r2SCAN+rVV10 gives monoclinic C$_3$H$_{18}$N$_9$O$_8$Ta (Pc, #7) a ⟨q$_{Bader}$⟩(Ta) of 2.92 e, a ⟨q$_{Bader}$⟩(C) of 1.84 e, a ⟨q$_{Bader}$⟩(O) of -0.68 e, a ⟨q$_{Bader}$⟩(N) of -1.33 e and a ⟨q$_{Bader}$⟩(H) of 0.50 e.
r2SCAN+rVV10 shifted to the HSE06 gap gives K3NpPu3Te8 (R-3m) a refractive index perpendicular to the c axis at 589 nm of 3.31 and a n (E ∥ c, λ = 589 nm) of 2.49.
r2SCAN with spin–orbit coupling predicts that cubic ZnHfF$_6$ (Fm$\bar{3}$m, #225) has a SOC-induced valence-band spin splitting of 0.00 meV, a linear spin-splitting coefficient for holes of 0.00 eV Å, a CB spin splitting of 0.00 meV and a k-linear conduction-band spin-splitting coefficient of 0.00 eV Å.
r2SCAN+rVV10 predicts that triclinic YPSe$_2$S$_2$ (P$\bar{1}$, #2) has an E$_f$ of -1.09 eV atom⁻¹.
r2SCAN+rVV10 shifted to the HSE06 gap predicts that LiAgUTe3 (Cmcm) has a calculated onset–gap separation (E$_{onset}$ − E$_{gap}$) of 0.44 eV, a photon energy hν at the 10 per micron onset of direct absorption of 1.83 eV, a 589 nm absorption coefficient due to k-conserving transitions of 15 per μm and a η$_{max}$ of an ideal 0.5 μm thick solar cell (direct transitions only) of 20.9 %.
r²SCAN gives Co2FePdSe6 (R3) a ⟨q$_{Bader}$⟩(Co) of 0.59 e, a ⟨q$_{Bader}$⟩(Fe) of 0.83 e, a ⟨q$_{Bader}$⟩(Pd) of 0.27 e and a ⟨q$_{Bader}$⟩(Se) of -0.38 e.
r²SCAN predicts that monoclinic Na$_2$YScS$_4$ (P2/m, #10) has a volume per atom of 21.4 Å3/atom.
r2SCAN+rVV10 shifted to the HSE06 gap predicts that triclinic C$_{12}$H$_{12}$CuN$_{10}$O$_6$ (P$\bar{1}$, #2) has a principal refractive index at 589 nm (29° from a) of 1.69, a n at 589 nm along the indicatrix axis 38° from the crystallographic c axis of 1.76 and a principal refractive index at 589 nm (47° from b) of 1.86.
r²SCAN predicts that orthorhombic Hf$_2$ZrZnN (Cmcm, #63) has an optical reflectivity R at 450 nm of 45 %, an optical reflectivity R at 550 nm of 50 %, an optical reflectivity R at 633 nm of 51 % and an optical reflectivity R at 650 nm of 52 %.
r²SCAN predicts that tetragonal Ca$_2$AuAl$_7$ (P4mm, #99) has a mean ε2 over 800–2500 nm (interband only, no Drude term) of 31.
r²SCAN gives LaSc2Co (P4/mmm) an energy width ΔE of the hyperbolic window of 0.00 eV and a mean ε2 over 800–2500 nm (interband only, no Drude term) of 30.
r²SCAN predicts that α-quartz-type GaAsO$_4$ (P3$_1$21, #152) has an electron effective mass of 0.44 m₀.